{"formula": "the gas-phase dissociative ionization e⁻ + RuCl2(CO)3 → RuCl(CO)3⁺ + Cl + 2 e⁻", "xc": "PBE0-D3(BJ)//ωB97X-D3(BJ)", "remark": "not checked against measurements", "thermochemical reaction threshold ΔE(0 K) [eV]": 11.01}
{"formula": "the reaction MoO2I2* + Zn* → MoO2I* + ZnI* on Mo(110)", "xc": "harmonic transition-state theory on optB88-vdW//rev-vdW-DF2", "remark": "the same calculation in rev-vdW-DF2 missed its lab check on barriers; a bond is so stretched that an adsorbate may be little more than its pieces; the barrier may be too low, as DFT didn't follow the whole path", "log10 of the reverse reaction rate per site in s⁻¹ at unit coverages and 300 °C": 2.4}
{"formula": "outward diffusion of H at the Ni/Si-terminated NiSi(111) surface", "case": "axes b < a < c, 1.3 H atoms/nm², from its most stable site 2.15 to 4.3 Å deep to that up to 2.15 Å deep, no tunneling", "xc": "RPBE + harmonic transition-state theory on rescaled rev-vdW-DF2 geometries and vibrations", "remark": "not checked against measurements", "log₁₀ rate constant (s⁻¹) at 200 °C": 10.5, "log₁₀ rate constant (s⁻¹) at 300 °C": 10.9, "log₁₀ rate constant (s⁻¹) at 400 °C": 11.3}
{"formula": "gas-phase dissociative ionization e⁻ + Zn(OH)(iPr-amd) → Zn(OH) + iPr-amd⁺ (rearranged) + 2 e⁻", "case": "iPr-amd: N,N'-diisopropylacetamidinato", "xc": "ωB97M-V//ωB97X-D3(BJ)", "remark": "not checked against measurements", "thermochemical reaction threshold ΔE(0 K) [eV]": 9.24}
{"formula": "MeOH adsorbed on bare Al(111)", "case": "coverage 0.91 per nm², intact", "xc": "vdW-DF2", "remark": "the same calculation in r2SCAN+rVV10 missed its lab check", "adsorption energy (negative if bound) [eV]": -0.37}
{"formula": "gaseous ZrMeCl", "case": "name: chloro(methyl)zirconium", "xc": "B2GP-PLYP-D3(BJ)//ωB97X-D3(BJ)", "remark": "not checked against measurements; a ground state's spin is unsure; not a one-electron transition, so may not be a spectrum's first strong band", "vertical ionization potential [eV]": 6.88}
{"formula": "amorphous InGaZnO4 of low density (5.24 g/cm³)", "case": "Ga atom (bonded to 5 O; to 4 O without the defect; 3.95 Å from the defect) at an O vacancy holding two H (charge 0; as two H on metals; the missing O was bonded to 1 In, 1 Ga and 1 Zn; nearest metals Ga at 1.7 Å, Zn at 1.8 Å, In at 2.7 Å, Zn at 2.8 Å and In at 3.5 Å)", "xc": "HSE06 on r2SCAN geometries", "remark": "such values missed their lab check; a learned potential made the glass", "⁷¹Ga C_Q [MHz]": -25.2}
{"formula": "amorphous Ta₂O₅ with 4.7×10¹⁴ OH/cm²", "case": "reaction O-[C4H12NSi]* + MoO2Cl2 → O-MoOCl2(O[C4H12NSi])* at a full inhibitor layer of bis(dimethylamino)dimethylsilane (bound by SiMe2(NMe2)2 + H* → SiC4H12N* + C2H7N; 3.1 per nm²), 1.27 nm² cell, gas at 10 Pa", "xc": "transition-state theory on HSE06-D3(BJ)//r2SCAN+rVV10", "remark": "not checked against measurements; one patch of a glass that a learned potential made; the slab has a lower form; with estimated vibrations", "log10 k_fwd (k_fwd in s⁻¹, adsorbed reactant) at 400 °C": -4.7}